According to RPBE on r2SCAN geometries, the Pd interstitial in Mo$_{2}$N (I4$_{1}$/amd, tetragonal) (remark: not checked against measurements; the host's order may not be its lowest; the perfect host can distort, which makes this less sure; a lower, disordered structure isn't counted) has a solution energy of Pd relative to bulk Pd of 3.93 eV.
At the r2SCAN level, Y incorporated on the Al sublattice in AlMo$_{3}$ (Pm$\bar{3}$n, cubic) (chemical potentials bounded by the elemental phases or spontaneous vacancy formation, competing compounds not considered) (remark: not checked against measurements) shows a heat of solution of bulk yttrium at the Mo-rich limit of 2.92 eV and a heat of solution of bulk yttrium at the Al-rich limit of 3.94 eV.
At the PBEsol on r2SCAN geometries level, an interstitial Y atom in a-SiOₓ (x = 1.5) (total charge +3, E$_{F}$ halfway between the band edges, sample mean over cells with the metal at each cell's lowest-energy site) (remark: not checked against measurements; the glass is a bond-switching model; the glass settled further in some cells) shows a solution energy referenced to bulk Y of 2.61 eV and an E$_{sol}$ vs. isolated Y atom of -2.00 eV.
At the r2SCAN level, Zn on N's site in Ta2N (P-31m) (the lowest of the inequivalent sites) (remark: not checked against measurements) shows a Zn impurity formation energy, referenced to bulk Zn and N$_{2}$ of 6.74 eV.